MgTaRuIr(110) surface (space group F-43m), 19.8-Å-thick slab by DFT (r2SCAN) → workfunction 4.46 eV
BaCu₂Sb₂(100) surface (space group P4/nmm), 4.6-Å-thick slab by r²SCAN+SOC → workfunction 3.64 eV
Ti₂PS₂ (space group R-3m), two-dimensional (2D) nanosheet, 2 monolayers by HISS (remark: doubtful) → workfunction 5.71 eV
Nb₄V₂C₃(10-10) surface (space group P31m), 13.7-Å-thick slab by hybrid DFT (HSE06) → workfunction 3.32 eV
WIr₂Ga(110) surface (space group P4/mmm), 6.0-Å-thick slab by DFT-LDA → workfunction 4.89 eV
Y₂CuTe(001) surface (space group Cmcm), 8.7-Å-thick slab by WC → workfunction 2.85 eV
La₂NiSn₄(110) surface (space group Amm2), 6.4-Å-thick slab by DFT (r2SCAN) → workfunction 3.73 eV
Y₆GeTe₃Se₂(010) surface (space group C2/m), 6.2-Å-thick slab by HSE12s → workfunction 2.69 eV